Calculated properties

PBEsol gives Cs3ReO4 [I-42m, tetragonal] a Θ_D (elastic) of 161.0 K.
PET-OMat-S (machine-learned potential) gives GdCoPbSi2 [Fmm2, orthorhombic] a Θ_D (elastic) of 238.9 K.
PBEsol gives K2N2F [C2/m, monoclinic] a Θ_D (elastic) of 311.8 K.
PBEsol predicts that MgHg2Te3 [Cc, monoclinic] has a Θ_D (elastic) of 145.1 K.
SevenNet-l3i5 (machine-learned potential) gives Ni8Zr5Ti3 [I4/mmm, tetragonal] a Θ_D (elastic) of 222.0 K.
PBEsol gives La7Bi3N2 [Cmmm, orthorhombic] a Θ_D (elastic) of 216.6 K.
PBEsol predicts that Ni2GaS3 [Cc] has a Θ_D (elastic) of 287.2 K.
PBEsol predicts that SrGaAlS4 [P4/nbm] has a Θ_D (elastic) of 315.5 K.
PBEsol predicts that SrIrZnSn [R3m] has a Θ_D (elastic) of 217.3 K.
r2SCAN predicts that La5Pb2O12 [C2/m] has a Θ_D (elastic) of 331.7 K.
r2SCAN predicts that K2LiAgSe2 [P-4m2, tetragonal] has a Θ_D (elastic) of 223.5 K.
MACE-MPA-0 (machine-learned potential) gives FeCo6Ni2 [C2/m] a Θ_D (elastic) of 482.4 K.
r2SCAN gives Mg3ZnCd2Se3Te3 [Cm, monoclinic] a Θ_D (elastic) of 207.9 K.
PBEsol gives Ta2WMo6 [C2/m, monoclinic] a Θ_D (elastic) of 404.5 K.
EAM (force field) gives Ti8CuNi2Pt [I4/mmm] a Θ_D (elastic) of 294.4 K.
HSE06 gives CaYS2 [C2/m, monoclinic] a Θ_D (elastic) of 446.1 K.
PBEsol gives Sc4N2Se3 [C2/m, monoclinic] a Θ_D (elastic) of 409.8 K.
PBEsol predicts that PtAuGa2 [Pmc2_1, orthorhombic] has a Θ_D (elastic) of 234.4 K.
r2SCAN predicts that In3GaP3Sb [Amm2, orthorhombic] has a Θ_D (elastic) of 292.5 K.
PBEsol gives LiRhSe2 [P-3m1, trigonal] a Θ_D (elastic) of 303.4 K.
PBEsol gives Sc3GeS2 [Immm] a Θ_D (elastic) of 491.8 K.
PBEsol gives SnGeSi5C [I-4, tetragonal] a Θ_D (elastic) of 512.5 K.
MACE-MPA-0 (machine-learned potential) gives copper germanium telluride [Cmc2_1, orthorhombic] a Θ_D (elastic) of 183.5 K.
r2SCAN gives Ta2Ir5RuSi4 [I4/mmm, tetragonal] a Θ_D (elastic) of 414.1 K.